DFT results

Hf0.5Zr0.5O2 in the tetragonal P42/nmc structure with Dy replacing 6.25% of the cations, charge-balanced by vacancies on 1.56% of the O sites, σ = 0, single SQS configuration, Hf15Zr15Dy2O63 | r2SCAN+rVV10 | ECN(Dy): 7.7 | mean bond length of dysprosium atoms: 2.324 Å | ECN(Hf): 6.6 | mean bond length of hafnium atoms: 2.138 Å | ECN(Zr): 6.9 | mean bond length of zirconium atoms: 2.162 Å
antipolar orthorhombic (Pbca) Hf0.5Zr0.5O2 with Dy on 18.8% of the cation sites and compensating vacancies on 4.69% of the O sites, stress-free, one quasi-random Hf13Zr13Dy6O61 cell | r2SCAN+rVV10 (remark: the antipolar phase is strongly distorted; a more distorted form of the stress-free antipolar phase is lower) | ECN(Dy): 6.6 | mean bond length of dysprosium atoms: 2.302 Å | ECN(Hf): 6.5 | mean bond length of hafnium atoms: 2.128 Å | ECN(Zr): 6.6 | mean bond length of zirconium atoms: 2.142 Å
Dy:HfO2 in the antipolar Pbca phase, 18.8 cation% Dy, with compensating V_O on 4.69% of O sites, σ = 0, single SQS configuration, Hf26Dy6O61 | r2SCAN+rVV10 (remark: a more distorted form of the stress-free antipolar phase is lower) | ECN(Dy): 6.6 | mean bond length of dysprosium atoms: 2.292 Å | ECN(Hf): 6.5 | mean bond length of hafnium atoms: 2.124 Å | ECN(O): 3.4 | mean bond length of oxygen atoms: 2.144 Å
anatase-phase TiO2 in which 1 Dy and 1 Ta replace Ti atoms in a cell of 8 formula units, stress-free P1 structure, lowest-energy arrangement identified | r2SCAN+rVV10 (remark: not checked against measurements) | effective co-ordination number of dysprosium: 5.8 | maximum dysprosium offset with respect to its site in the ideal structure: 0.07 Å | avg. bond distance for Ta: 1.972 Å | shortest bond distance involving tantalum: 1.920 Å | effective co-ordination number of tantalum: 5.9 | maximum tantalum offset with respect to its site in the ideal structure: 0.14 Å